Simulation summary

gallium nitride, pair made of a Mn substitutional on Ga and a N vacancy defect (Mn$_{Ga}$–v$_{N}$), charge 0, spin 5/2, about Cs symmetry, nucleus: Ga with 4 N at 1.92 to 1.96 Å, 3.29 Å from the atom with the most spin, mean of 2 alike
functional: DD-PBE0 on HSE06 geometries
remark: the isotropic part lacks core polarization
⁶⁹Ga isotropic hyperfine coupling: 10.4 MHz
dipolar hyperfine coupling T(⁶⁹Ga) (A∥ = A$_{iso}$ + 2T): 0.66 MHz